DFT results

PBEsol predicts that the (1 1 0) face of Zr3Ag5 [P4/mmm, No. 123] (slab thickness = 11.8 Å) has an electron work function of 4.27 eV.

PBEsol predicts that the (11-20) face of NbInS2 [P-6m2, No. 187] (slab thickness = 6.6 Å) has an electron work function of 4.33 eV.

LDA+SOC predicts that the (10-10) face of NbMoCo4 [P-3m1, No. 164] (slab thickness = 4.0 Å) (remark: doubtful) has an electron work function of 4.52 eV.

r²SCAN+SOC gives the (11-20) surface of HfTi3C2As2 [P3m1] (4.8 Å film) an electron work function of 4.04 eV.

HSE06 predicts that the (0 1 0) face of Ti2NbAl3 [Cmmm, No. 65] (slab thickness = 11.9 Å) has an electron work function of 4.02 eV.

r²SCAN gives the (1 1 1) face of K2IrBr6 [Fm-3m, No. 225] (slab thickness = 11.7 Å) an electron work function of 6.15 eV.

PBEsol gives a slab cut parallel to the (100) plane of ZrTiAg (~9 Å thick) an electron work function of 3.55 eV.

HSE06 gives the (10-10) face of CoPt5 [P-62m, No. 189] (slab thickness = 4.1 Å) an electron work function of 5.03 eV.

HSE06 gives a slab cut parallel to the (110) plane of HfAgCuIn (~14 Å thick) an electron work function of 4.33 eV.

r²SCAN+SOC gives the (0 1 0) face of Ti3InN [C2/m, No. 12] (slab thickness = 4.1 Å) an electron work function of 3.69 eV.

rMS-RPBEl gives the (1 1 0) face of Ag4TeSe5 [I4/m, No. 87] (slab thickness = 6.2 Å) an electron work function of 5.04 eV.

PBEsol gives the (0001) face of Y2Pd6B [R-3m, No. 166] (slab thickness = 18.5 Å) an electron work function of 4.37 eV.

HSE06 predicts that a slab cut parallel to the (110) plane of Ti2TaBi (~12 Å thick) has an electron work function of 4.21 eV.

HSEsol+SOC predicts that the (1 0 0) face of MgAuCu2 [I4/mmm, No. 139] (slab thickness = 7.7 Å) has an electron work function of 4.06 eV.

r²SCAN+rVV10 predicts that a substitutional Pb impurity at the In site in a sheet of InGaSeTe (on 1 of 9 sublattice sites) (remark: doubtful) has an electron work function of 4.44 eV.

MS1 gives the (10-11) face of Ta2W3Mo2 [R-3m, No. 166] (slab thickness = 11.4 Å) an electron work function of 3.82 eV.

r²SCAN predicts that the (1 0 0) face of V2Mo5 [C2/m, No. 12] (slab thickness = 9.6 Å) has an electron work function of 4.15 eV.

r²SCAN predicts that the (11-20) face of Ir3Co [R-3m, No. 166] (slab thickness = 8.0 Å) (remark: doubtful) has an electron work function of 4.73 eV.

r²SCAN gives the (10-10) face of Y3PdZn3Ge2 [P-62m, No. 189] (slab thickness = 11.8 Å) an electron work function of 3.02 eV.

HSE06 predicts that the (0 0 1) face of Y2NiSi2 [C2/m, No. 12] (slab thickness = 8.8 Å) has an electron work function of 3.05 eV.

r²SCAN gives the (10-10) surface of Y2ZrIr3 [P63/mmc] (4.9 Å film) an electron work function of 3.28 eV.

TASK gives the (0 0 1) face of Hf2Ni2Zn3 [C2/m, No. 12] (slab thickness = 11.6 Å) an electron work function of 3.85 eV.

r²SCAN predicts that the (1 1 0) face of ZrPtZnIn [F-43m, No. 216] (slab thickness = 4.6 Å) has an electron work function of 4.42 eV.

HSE06 predicts that the (10-10) surface of Y3Au2Ag3 [P-62m] (6.4 Å film) has an electron work function of 3.30 eV.

r²SCAN predicts that the (1 0 1) face of AuAgIn4 [P4/mmm, No. 123] (slab thickness = 11.3 Å) has an electron work function of 4.12 eV.

HSE06 gives the (0 1 0) face of ZrPt6Zn5 [Cmmm, No. 65] (slab thickness = 12.0 Å) an electron work function of 4.61 eV.

optPBE-vdW predicts that a (10-10) film of LaScPd2Ga2 (about 12 Å thick, with Al for the outermost Ga) has an electron work function of 4.47 eV.

PBEsol predicts that the (100) surface of HfVGa [P4/nmm] (7.4 Å film) has an electron work function of 3.97 eV.

PBEsol predicts that the (0 0 1) face of Ba2PdGa2 [C2/m, No. 12] (slab thickness = 10.6 Å) has an electron work function of 2.49 eV.

LDA gives the (1 1 0) face of Rh2NiAl [Fm-3m, No. 225] (slab thickness = 8.3 Å) an electron work function of 5.04 eV.

r²SCAN gives the (1 1 0) face of HfTiNbPd [P4mm, No. 99] (slab thickness = 11.5 Å) an electron work function of 4.13 eV.

HSE06 predicts that a slab cut parallel to the (100) plane of Ti2Pd2In (around 11 Å in thickness, indices relative to the ordered structure's axes, outermost Pd exchanged for Pt) (remark: doubtful: the cells may be in different spin or electronic states, so their differences needn't come from the stated change) has an electron work function of 4.00 eV.